Computed values

* diamond-cubic elemental silicon, diffusion of interstitial B, -1 charge state: RPA+ on HSE06's orbitals (remark: HSE06's gap at that k-point is only 0.35 eV in one structure, and the RPA is unsure at small gaps; The program warned of excitonic_instability and gap_may_close) barrier to long-range migration in 3D 0.59 eV
* 4H-carborundum, vacancy-mediated P diffusion on the Si sublattice, +1 charge state: r2SCAN (remark: The program warned of excitonic_instability at the lowest form or on the highest hop, so an electronic state may not be the lowest; At the highest saddle the closed shell isn't the lowest electronic state; If the spin changes on the way, to 2 unpaired electrons, the barrier in r2SCAN could be as low as 5.53 eV; If the spin changes on the way, to 2 unpaired electrons, the barrier in HSE06 could be as low as 6.24 eV) E_mig within the (0 0 1) plane 6.10 eV, energy at the top of the highest solute-atom jump 6.10 eV, Em (3D, upper bound) 6.79 eV
* zinc-blende gallium monoarsenide, diffusion of interstitial Mo, neutral: RPA+ on HSE06's orbitals (remark: If the spin changes on the way, to 4 unpaired electrons, the barrier in r2SCAN could be as low as 1.26 eV; If the spin changes on the way, to 4 unpaired electrons, the barrier in HSE06 could be as low as 1.27 eV; If the spin changes on the way, to 2 unpaired electrons, the barrier in r2SCAN in the smaller cell could be as low as 1.69 eV) barrier to long-range migration in 3D 2.13 eV
* La2O3, N migration by the interstitial mechanism, hexagonal, charge +3: CCSD(T) embedded in RPA+ (remark: this method missed its lab check) E_mig (within the (0 0 1) plane) 0.46 eV
* Y2O3, Cl migration by the vacancy mechanism, bixbyite, on O's site, paired with a vacancy of O, charge +3: r2SCAN (remark: this method missed its lab check) barrier to long-range migration in 3D 1.80 eV
* anatase titanium(IV) oxide, diffusion of interstitial Pd, +2 charge state: HSE06 E_mig for 3D diffusion 1.43 eV
* polar orthorhombic hafnium(IV) oxide, diffusion of interstitial W, +6 charge state: r2SCAN Em along [0 0 1] 2.56 eV, Em in the (0 1 0) plane (upper bound) 2.71 eV, Em (3D, upper bound) 3.10 eV
* bixbyite scandium sesquioxide, vacancy-mediated Zr diffusion on the Sc sublattice, -2 charge state: r2SCAN E_mig for 3D diffusion 2.93 eV, energy at the top of the highest solute-atom jump 2.93 eV
* MgO (space group Fm-3m), Ga migration by the interstitial mechanism, rock-salt, charge +3: HSE06 E_mig for 3D diffusion 0.67 eV
* ZnSe, S migration by the interstitial mechanism, zinc-blende, charge 0: RPA+ on r2SCAN's orbitals (remark: this method missed its lab check) barrier to long-range migration in 3D 0.35 eV
* La5ScZn4 (space group P4/mmm), Sc migration by the vacancy mechanism, path: the easiest: r2SCAN on a learned potential's paths migration barrier 0.99 eV
* bixbyite diindium trioxide, diffusion of interstitial Mn, +2 charge state, unpaired electrons: 5: r2SCAN E_mig for 3D diffusion 0.74 eV
* ordered ferroelectric Hf0.5Zr0.5O2, diffusion of interstitial Zn, neutral: r2SCAN Em along [1 0 0] 1.67 eV, Em in the (0 1 0) plane (upper bound) 1.84 eV, Em (3D, upper bound) 2.11 eV
* ZrSiO4 (space group I41/amd), Mo migration by the interstitial mechanism, zircon-type, charge +2, unpaired electrons: 2: HSE06 Em along [0 0 1] 1.11 eV
* zinc-blende aluminium arsenide, vacancy-mediated Se diffusion on the As sublattice, -2 charge state: HSE06 E_mig for 3D diffusion 2.74 eV, energy at the top of the highest solute-atom jump 2.39 eV
* wurtzite zinc monoxide, diffusion of interstitial Cu, +1 charge state: RPA+ on r2SCAN's orbitals (remark: this method missed its lab check) E_mig (within the (0 0 1) plane) 0.38 eV
* monoclinic zirconium(IV) oxide, diffusion of interstitial Sn, neutral: r2SCAN (remark: this method missed its lab check) Em along [1 0 1] 2.17 eV
* garnet Y3Al5O12, diffusion of interstitial N, -1 charge state: RPA+ on r2SCAN's orbitals (remark: this method missed its lab check) Em along [1 1 -1] 0.98 eV
* CdTe, Br migration by the interstitial mechanism, zinc-blende, charge -1: r2SCAN (remark: this method missed its lab check) barrier to long-range migration in 3D 0.73 eV
* double perovskite calcium magnesium tungstate, V_{O} migration, ion charge: -2, path: the easiest: HSE06 on a learned potential's paths migration barrier 1.37 eV
* BN (space group F-43m), Ti migration by the interstitial mechanism, zinc-blende, charge +2: HSE06 E_mig for 3D diffusion 1.13 eV
* zinc-blende gallium monophosphide, diffusion of interstitial Ar, neutral: HSE06 barrier to long-range migration in 3D 0.90 eV
* wurtzite aluminium nitride, diffusion of interstitial Br, +1 charge state: r2SCAN (remark: In r2SCAN another form that isn't compact lies up to 0.2 eV below the one that the barrier counts from) E_mig for 3D diffusion 1.67 eV
* GeO2 (space group P3121), In migration by the interstitial mechanism, α-quartz, charge +1: HSE06 (remark: The lowest form's or the saddle's largest moves, in the smaller cell and then in HSE06, add up to over 0.8 Å, so HSE06's value is less sure) Em along [0 0 1] 0.50 eV
* zinc-blende gallium(III) antimonide, diffusion of interstitial Zr, +1 charge state, unpaired electrons: 3: HSE06 (remark: If the spin changes on the way, to 1 unpaired electrons, the barrier in r2SCAN could be as low as 1.47 eV) barrier to long-range migration in 3D 2.01 eV
* zinc-blende ZnTe, diffusion of interstitial Sb, +1 charge state: r2SCAN (remark: this method missed its lab check) barrier to long-range migration in 3D 0.66 eV
* diamond-cubic carbon, diffusion of interstitial Ru, neutral, unpaired electrons: 2: RPA+ on r2SCAN's orbitals (remark: If the spin changes on the way, to 0 unpaired electrons, the barrier in r2SCAN could be as low as 4.01 eV; If the spin changes on the way, to 0 unpaired electrons, the barrier in HSE06 could be as low as 3.85 eV; The program warned of lost_moment) barrier to long-range migration in 3D 4.32 eV
* Si2N2O, He migration by the interstitial mechanism, orthorhombic, charge 0: CCSD(T) embedded in RPA+ (remark: this method missed its lab check) Em along [0 0 1] 0.24 eV
* Si3N4 (space group P63/m), Cr migration by the interstitial mechanism, β-phase, charge +2, unpaired electrons: 4: r2SCAN Em along [0 0 1] 0.34 eV
* La2NiCuSi4 (space group No. 38), V_{Si} migration, path: the easiest: r2SCAN on a learned potential's paths migration barrier 1.47 eV
* tetradymite Bi2Te2S, V_{Bi} migration, ion charge: 3, path: the easiest: r2SCAN+rVV10 on a learned potential's paths migration barrier 1.39 eV
* zinc-blende indium monophosphide, vacancy-mediated As diffusion on the P sublattice, +1 charge state: r2SCAN (remark: this method missed its lab check) barrier to long-range migration in 3D 2.43 eV